DFT results

When antisite mixing between the sublattices of hafnium silicide Hf2Si (I4/mcm) (long-range order parameter 0.74, where 1 is ordered and 0 random) is calculated with DFT (PBEsol), the d_min(Si–Si) is 2.35 angstrom, the d_min(Si–Hf) is 2.52 angstrom and the d_min(Hf–Hf) is 2.65 angstrom.

We ran DFT (PBEsol) on a random distribution of Si on the Al sublattice of CuAl2 intermetallic (I4/mcm) (2.9 per 100 lattice sites, or 4% of the Al sites) and found that its d_min(Si–Si) is 3.24 angstrom, its d_min(Si–Cu) is 2.47 angstrom, its d_min(Si–Al) is 2.55 angstrom, its d_min(Cu–Cu) is 2.37 angstrom, its d_min(Cu–Al) is 2.50 angstrom and its d_min(Al–Al) is 2.68 angstrom.